SiC (polytype 4H, P63mc) with 3.8×10²⁰ cm⁻³ of Sn impurities at 0.781% occupancy of the Si sublattice, periodic array of neutral dopants, site beside 4 C (hexagonal), at the undoped r2SCAN lattice, site symmetry 3m by r²SCAN (remark: not checked against measurements; another form is close in energy, and other methods may prefer it) -> (c − c₀)/c₀ expected on cell optimisation 0.122 %, in-plane lattice strain (⊥ c) on relaxing the cell 0.124 %, Δa/a per unit doping concentration 3.26 Å³, calculated lattice-strain contribution to the doping-induced band gap change 0.000 eV